Calculated properties

We ran r2SCAN+rVV10 on Y₇Ir₆Cl₂ [I4/mmm] and found that its total magnetic moment per atom is 0.0 μB/atom.
When YbCu₂P₂ [I4/mmm] is calculated with r²SCAN, the volumetric mass density is 7.92 g/cm3, the energy relative to competing phases is 34 meV per atom, the cohesive energy (E_coh) is 4.01 eV atom⁻¹ and the DOS at the Fermi level is 0.55 per eV per atom.